DFT results

r²SCAN run on TmMoO4F [#14] finished: electron effective mass m* = 4.10 m0
r²SCAN run on SrCaZnF6 [#163] finished: electron effective mass m* = 0.57 m0
r²SCAN run on Ba4MgGe2N6 [#70] finished: electron effective mass m* = 0.53 m0
r²SCAN run on Na5CaTaP4 [#9] finished: electron effective mass m* = 0.83 m0
r²SCAN run on ZrFeRhAl [#216] finished: electron effective mass m* = 0.97 m0
r²SCAN run on Na4CrRh3S8 [R-3m] finished: electron effective mass m* = 0.51 m0
r²SCAN+U run on NaFe2Mo3O12 [#2] finished: electron effective mass m* = 12.00 m0
r²SCAN run on CsRbCdPb [#11] finished: electron effective mass m* = 0.61 m0
r²SCAN+rVV10 run on K3Ce2ScS6 [#12] finished: electron effective mass m* = 0.99 m0
r²SCAN run on KSmP4O12 [C2/c] finished: electron effective mass m* = 0.53 m0
r²SCAN+rVV10 run on Zn2PAt [#122] finished: electron effective mass m* = 0.13 m0
r²SCAN+U run on K3CeSb2O6 [#164] finished: electron effective mass m* = 1.10 m0
r²SCAN+rVV10 run on RbKNaBr3 [#11] finished: electron effective mass m* = 0.39 m0
r²SCAN+rVV10 run on Cs3Li2ScBr8 [#164] finished: electron effective mass m* = 6.10 m0
r²SCAN+rVV10 run on RbCa2PuCl8 [#10] finished: electron effective mass m* = 30.00 m0
r²SCAN run on SrY2PtO5 [#127] finished: electron effective mass m* = 2.50 m0